PdRuSbTe3 in Pca2_1, no. 29, (110) facet by r2SCAN+rVV10 -> specific surface energy 0.95 J/m2
C8Ga4Nb9 in R-3m, no. 166 by DFT-r2SCAN -> formation energy from the elements -0.52 eV/atom
Ru2TiV2 in I4/mmm, no. 139, (105) facet by DFT-r2SCAN -> workfunction 4.58 eV
B18Ti8V in P6/mmm, no. 191 by DFT-r2SCAN -> formation energy from the elements -1.08 eV/atom
YSb4I15 in P-1 by r2SCAN+D3 -> net magnetization 0.00 μB per atom
AlNO3ReZn in P-4m2, no. 115 by DFT-r2SCAN -> clamped-ion permittivity ε∞ computed with the r2SCAN functional 5.00
HgO14SrTa3Tl3 in R-3m, no. 166 by r2SCAN+rVV10 -> volume per atom 13.3 Å³ per atom
ScGeTe in P4/nmm by r2SCAN+rVV10 -> ρ 6.18 g/cc, formation energy ΔEcp relative to the most competing phases 113 meV atom⁻¹, cohesion energy 4.49 eV/atom, density of states at the Fermi level 0.47 per eV per atom
CsPd15S2 in P-3 by DFT-r2SCAN -> shear modulus of elasticity 29 GPa, tensile modulus 78 GPa
Tc3C2 in R-3m by DFT-r2SCAN -> shear modulus of elasticity 243 GPa, tensile modulus 596 GPa
Pd5Cu12As6 in P31m by DFT-r2SCAN -> bulk modulus B0 128 GPa
Br12LiRhSc6 in R-3, no. 148 by r2SCAN+rVV10 -> maximum local magnetic moment 0.17 μB, saturation magnetization 0.00 T, energy gain of the FM state over the most stable alternative spin configuration -3 meV per magnetic atom
In2Ni3Sb in Immm, no. 71 by DFT (LDA) -> volume per atom 16.1 Å³ per atom
Zn2Sc3In5Sn2O18 in P-1, (1-20) surface by DFT-r2SCAN -> specific surface energy 1.13 J/m2
FeSnTh in F-43m, no. 216 by DFT-r2SCAN -> computed energy gap 0.22 eV
AlO6Pd2 in Pbcn, no. 60, (121) facet by DFT-r2SCAN -> workfunction 6.57 eV